{"formula": "SrGeSe₂", "sg": "Pmc2₁, no. 26", "xc": "DFT-r2SCAN", "volume [Å³/atom]": 26.4}
{"formula": "Zr2TaC2", "sg": "C2/c", "xc": "DFT-r2SCAN", "lowest plasma frequency of any direction [eV]": 3.03, "highest plasma frequency of any direction [eV]": 4.34, "plasma frequency along a [eV]": 3.50, "plasma frequency along b [eV]": 3.58, "plasma frequency along c [eV]": 3.58, "root-mean-square Fermi velocity [10⁵ m/s]": 4.94}
{"formula": "Cu₂HgSiTe₃Se", "sg": "Cm, no. 8", "xc": "r²SCAN+rVV10", "shear modulus [GPa]": 24, "Young's modulus [GPa]": 63}
{"formula": "CuCdGaS₃ (010) surface", "sg": "Cm, no. 8", "xc": "DFT-r2SCAN", "adsorption energy of whole H2 in r2SCAN [eV]": -0.07}
{"formula": "SnVO4", "sg": "I41md", "xc": "r²SCAN+U", "overpotential of oxygen evolution [V]": 1.32, "free energy of the step from OH to O [eV]": 0.52, "free energy of adsorbed OH [eV]": 0.62}
{"formula": "A15 V₃Si (211) surface", "sg": "Pm-3n, no. 223", "xc": "DFT-r2SCAN", "surface energy [J/m2]": 2.49}
{"formula": "CaYScO₄ (100) surface", "sg": "Pnma, no. 62", "xc": "DFT-r2SCAN", "surface energy [J/m2]": 1.22}
{"formula": "V₃Ni₄As₄ (100) surface", "sg": "Pm, no. 6", "xc": "DFT-r2SCAN", "adsorption energy of H by r2SCAN [eV]": -0.32, "adsorption energy of CO by r2SCAN [eV]": -1.442, "adsorption energy of H less that of CO by r2SCAN [eV]": 1.12}
{"formula": "Rb₂S₃", "sg": "Cmc2₁, no. 36", "xc": "r²SCAN+rVV10", "theoretical band gap [eV]": 1.59}
{"formula": "Ba₃SrO₄", "sg": "R3m, no. 160", "xc": "r²SCAN0", "theoretical band gap [eV]": 4.44}
{"formula": "SrCa2Zn", "sg": "P4mm", "xc": "DFT-r2SCAN", "density [g/cm³]": 2.69, "energy above competing phases [meV/atom]": 31, "cohesive energy [eV/atom]": 1.96, "states at Fermi level [per eV per atom]": 0.93}
{"formula": "CuAu (001) surface", "sg": "Imma, no. 74", "xc": "RPBE", "work function [eV]": 4.70}